With r2SCAN, we obtain for a (10-11) slab of Ag1 Pt2 Sc4 [R-3m, No. 166] (3.9 Å film) a density of states within about 0.2 eV of the Fermi level of 0.833 states/eV per atom.
With PBEsol, we obtain for the (110) surface of monoclinic V6C5 [C2/m] (4.2 Å film) a density of states within about 0.2 eV of the Fermi level of 0.905 states/eV per atom.
Calculations on Al8 In1 [I4/mmm, No. 139] with vdW-DF2 yield a density of states within about 0.2 eV of the Fermi level of 0.423 states/eV per atom.
Calculations on the (110) surface of Ca3MgIn4 [P4/mmm] (10.5 Å film) with HSE06 (remark: doubtful: the cells may differ in a second way, such as a distortion that only some of them made, so their differences needn't come from the stated change) yield a density of states within about 0.2 eV of the Fermi level of 0.403 states/eV per atom.
With MS0, we obtain for the (010) surface of Zr2PtGe [P21/m] (7.8 Å film) a density of states within about 0.2 eV of the Fermi level of 0.686 states/eV per atom.
Calculations on CrPtNi3 [C2/m] with HSE06 yield a density of states within about 0.2 eV of the Fermi level of 0.815 states/eV per atom.
With LDA, we obtain for a (11-20) slab of Al1 C2 Cr4 In1 [P-6m2, No. 187] (7.2 Å film) (remark: doubtful) a density of states within about 0.2 eV of the Fermi level of 0.815 states/eV per atom, a spin polarisation near the Fermi level of 15.72 % and a largest spin moment on one atom of 2.711 μB.
Calculations on a (1 0 0) slab of In1 Se1 Tl1 [C2/m, No. 12] (10.8 Å film) with PBEsol yield a density of states within about 0.2 eV of the Fermi level of 0.145 states/eV per atom.
With LDA, we obtain for Mo1 Ru3 Si2 [P4/mmm, No. 123] a density of states within about 0.2 eV of the Fermi level of 0.433 states/eV per atom.
Calculations on the (110) surface of Ta4Al5 [I4/mmm] (12.5 Å film) with PBEsol yield a density of states within about 0.2 eV of the Fermi level of 0.519 states/eV per atom.
Calculations on a (100) slab of Cu1 Hf1 Sc1 (about 8 Å thick, with Li for the outermost Cu) with PBEsol (remark: doubtful) yield a density of states within about 0.2 eV of the Fermi level of 1.328 states/eV per atom and a largest spin moment on one atom of 0.217 μB.
Calculations on a (110) slab of Ni4 Pd1 (about 9 Å thick ({100} on the underlying cubic axes), with Fe for the outermost Pd) with r2SCAN yield a density of states within about 0.2 eV of the Fermi level of 1.114 states/eV per atom, a spin polarisation near the Fermi level of -72.22 % and a largest spin moment on one atom of 3.338 μB.
With BEEF-vdW, we obtain for a (1 0 0) slab of Ge2 Ni2 Zr1 [I4/mmm, No. 139] (5.7 Å film) a density of states within about 0.2 eV of the Fermi level of 0.770 states/eV per atom.
With HISS, we obtain for MgLaRhSi2 [I-4m2] a density of states within about 0.2 eV of the Fermi level of 0.276 states/eV per atom.
Calculations on a (0001) slab of La2 Y3 [R-3m, No. 166] (14.5 Å film) with BEEF-vdW yield a density of states within about 0.2 eV of the Fermi level of 2.068 states/eV per atom.
With optB88-vdW, we obtain for a (0 0 1) slab of Fe1 Si2 [P4/mmm, No. 123] (5.1 Å film) a density of states within about 0.2 eV of the Fermi level of 0.481 states/eV per atom.